Calculated properties

| formula | symmetry | system | functional | remark | result |
|---|---|---|---|---|---|
| BaB2GeO6 | R-3, #148 | +0.75% axial strain in the [0001] direction | r2SCAN+D3(BJ) | - | strain energy 0.165 meV/atom; tension-positive uniaxial stress 0.584 GPa |
| Ti4Ta4SiGe3 | Amm2, #38 | -1.2% isotropic strain within the (100) plane | hybrid DFT (HSE06) | - | theoretical electronic band gap 0.00 eV |
| Cu2TlAlS4 | I-42m, #121 | - | hybrid DFT (HSE06) | - | theoretical electronic band gap 0.96 eV |
| Th2NBiO | P3m1, #156 | - | DFT-PBEsol | without LO-TO splitting | maximum zone-center phonon frequency (no LO-TO splitting) 475 cm⁻¹ |
| Cs2AuH5 | I4mm, #107 | - | DFT (r2SCAN) | - | E_f -0.22 eV per atom |
| LaLuScCd3 | I4/mmm | on the lattice of LaLuScAg3 | HISS | - | theoretical electronic band gap 0.00 eV |
| ZrNb5 | Cmmm, #65 | P = 7.5 GPa | MACE-MPA-0 (machine-learned potential) | without LO-TO splitting | maximum zone-center phonon frequency (no LO-TO splitting) 217 cm⁻¹ |
| Ru6ZnGaSn4 | P6/mmm | - | rMS-RPBEl | - | magnetic moment per atom 0.38 μB per atom |
| Heusler NbCo2Al | Fm-3m, #225 | ε_biax = +1.6% in the (001) plane, all other strains zero | DFT (r2SCAN) | - | mean nearest-neighbor separation 2.598 Å; d_min(Nb–first shell) 2.598 Å; longest Nb bond length in the first coordination shell 2.598 Å |
| AlBN2 | Pm, #6 | -1% axial strain in the [100] direction | r2SCAN+rVV10 | - | minimum optical phonon frequency ω_min at the Γ point (imaginary modes negative) 278.6 cm⁻¹ |
| K2MgH3F | Immm, #71 | +2% isotropic strain within the (001) plane | DD-PBE0 | - | theoretical electronic band gap 6.33 eV |
| Au2AgSb2Sn | P-4m2, #115 | - | DFT (LDA) | - | theoretical electronic band gap 0.00 eV |
| In2Al2SbAs3 | Cm, #8 | - | DFT (r2SCAN) | - | volume 27.0 Å³ per atom |
| LaGaAl3 | Fmm2, #42 | - | HISS | - | theoretical electronic band gap 0.00 eV |
| RhIr2Mg3 | P4/mmm, #123 | - | hybrid DFT (HSE06) | - | theoretical electronic band gap 0.00 eV |
| Al3SiCN3 | Pm, #6 | - | DFT (r2SCAN) | - | E_f -1.31 eV per atom |